{"compound": "gas-phase dissociation SiMe3(OEt)⁺ → SiMe3⁺ + OEt", "method": "ωB97M-V//ωB97X-D3(BJ)", "remark": "not checked against measurements; a structure keeps a stray imaginary mode", "dissociation energy at 0 K [eV]": 1.96}
{"compound": "Cl⁺ elimination from GeCl2(OH)⁺ in vacuum to yield GeCl(OH)", "method": "ωB97M-V//ωB97X-D3(BJ)", "remark": "not checked against measurements", "dissociation energy at 0 K [eV]": 6.51}
{"compound": "gas-phase dissociation SiF3(OMe)⁻ → SiF3 + OCH3⁻", "method": "ωB97M-V//ωB97X-D3(BJ)", "remark": "not checked against measurements; the ion is at best metastable", "dissociation energy at 0 K [eV]": 3.16}
{"compound": "gas-phase dissociation W(CO)4(SMe2)⁻ → W(CO)3(SMe2)⁻ + CO", "method": "ωB97M-V//ωB97X-D3(BJ)", "remark": "not checked against measurements", "dissociation energy at 0 K [eV]": 2.03}
{"compound": "dissociation of ZnF⁺ in vacuum into a neutral zinc atom and a singly charged fluorine cation", "method": "ωB97M-V//ωB97X-D3(BJ)", "remark": "not checked against measurements", "dissociation energy at 0 K [eV]": 10.93}
{"compound": "gas-phase dissociation InH(OMe)⁻ → In(OMe) + H⁻", "method": "ωB97M-V//ωB97X-D3(BJ)", "remark": "not checked against measurements", "dissociation energy at 0 K [eV]": 1.97}
{"compound": "gas-phase dissociation ZrCp(NH2)⁻ → Zr(NH2) + Cp⁻", "method": "ωB97M-V//ωB97X-D3(BJ)", "remark": "not checked against measurements; a ground state's spin is unsure", "dissociation energy at 0 K [eV]": 3.05}
{"compound": "reaction GeH2FCl⁺(g) → GeHFCl⁺(g) + H(g)", "method": "ωB97M-V//ωB97X-D3(BJ)", "remark": "not checked against measurements", "dissociation energy at 0 K [eV]": 0.47}
{"compound": "gas-phase dissociation SiPhF2⁺ → SiPhF⁺ + F", "method": "ωB97M-V//ωB97X-D3(BJ)", "remark": "not checked against measurements", "dissociation energy at 0 K [eV]": 6.33}
{"compound": "gas-phase dissociation HfCl4(PMe3)⁻ → HfCl3(PMe3) + Cl⁻", "method": "ωB97M-V//ωB97X-D3(BJ)", "remark": "not checked against measurements", "dissociation energy at 0 K [eV]": 2.38}
{"compound": "dissociation of GaCl(NH2)2⁻ into Ga(NH2)2 and Cl⁻ in the gas phase", "method": "ωB97M-V//ωB97X-D3(BJ)", "remark": "not checked against measurements", "dissociation energy at 0 K [eV]": 1.39}
{"compound": "gas-phase dissociation Se(OEt)⁻ → Se + OEt⁻", "method": "ωB97M-V//ωB97X-D3(BJ)", "remark": "not checked against measurements", "dissociation energy at 0 K [eV]": 2.60}
{"compound": "gas-phase dissociation TiCl4(NMe3)⁻ → TiCl4⁻ + NMe3", "method": "ωB97M-V//ωB97X-D3(BJ)", "remark": "not checked against measurements; far from the other functionals", "dissociation energy at 0 K [eV]": 0.51}
{"compound": "gas-phase dissociation ZnH(OEt)⁻ → ZnH + OEt⁻", "method": "ωB97M-V//ωB97X-D3(BJ)", "remark": "not checked against measurements; the ion is at best metastable", "dissociation energy at 0 K [eV]": 2.01}
{"compound": "dissociation of TaF2⁻ into TaF and F⁻ in the gas phase", "method": "ωB97M-V//ωB97X-D3(BJ)", "remark": "not checked against measurements; a ground state's spin is unsure", "dissociation energy at 0 K [eV]": 4.56}
{"compound": "reaction HfOI⁺(g) → HfO⁺(g) + I(g)", "method": "ωB97M-V//ωB97X-D3(BJ)", "remark": "not checked against measurements", "dissociation energy at 0 K [eV]": 3.13}
{"compound": "the gas-phase dissociation CaH⁻ → Ca + H⁻", "method": "ωB97M-V//ωB97X-D3(BJ)", "remark": "not checked against measurements", "dissociation energy at 0 K [eV]": 1.75}
{"compound": "the gas-phase dissociation MoO(OMe)⁻ → Mo(OMe)⁻ + O", "method": "ωB97M-V//ωB97X-D3(BJ)", "remark": "not checked against measurements", "dissociation energy at 0 K [eV]": 6.91}
{"compound": "gas-phase dissociation PtMe3(OH)⁺ (rearranged) → PtMe3 + OH⁺", "method": "ωB97M-V//ωB97X-D3(BJ)", "remark": "not checked against measurements", "dissociation energy at 0 K [eV]": 8.30}
{"compound": "gas-phase dissociation NbF5(AsH3)⁻ → NbF4(AsH3)⁻ (as loosely held pieces) + F", "method": "ωB97M-V//ωB97X-D3(BJ)", "remark": "not checked against measurements; a ground state's spin is unsure", "dissociation energy at 0 K [eV]": 5.55}
{"compound": "gas-phase dissociation NiH(acac)⁻ → NiH + acac⁻", "system": "acac: acetylacetonato", "method": "ωB97M-V//ωB97X-D3(BJ)", "remark": "not checked against measurements", "dissociation energy at 0 K [eV]": 1.98}
{"compound": "breakup of free SiF2(OH)2⁺ into the OH⁺ fragment ion and its neutral partner SiF2(OH)", "method": "ωB97M-V//ωB97X-D3(BJ)", "remark": "not checked against measurements", "dissociation energy at 0 K [eV]": 6.96}
{"compound": "the gas-phase dissociation PbH⁺ → Pb⁺ + H", "method": "ωB97M-V//ωB97X-D3(BJ)", "remark": "not checked against measurements", "dissociation energy at 0 K [eV]": 1.66}
{"compound": "the gas-phase dissociation Cu(acac)(CNMe)⁺ → Cu(acac)⁺ + CNMe", "system": "CNMe: methyl isocyanide, acac: acetylacetonato", "method": "ωB97M-V//ωB97X-D3(BJ)", "remark": "not checked against measurements; the double hybrid and the other functionals disagree", "dissociation energy at 0 K [eV]": 2.50}